Computed values

## LiLa3GeS7 (No. 173)
r2SCAN+rVV10 results
ΔEf: -1.96 eV/atom

## CrTiSbO6 (No. 35)
r2SCAN+U results
K0: 225 GPa

## Cs4Zn3F10 (No. 64)
r2SCAN results
magnetic moment: 0.00 μB per atom

## BaLaW2ON5 (Cm)
r2SCAN results
modulus of rigidity: 58.3 GPa
Young's modulus: 151 GPa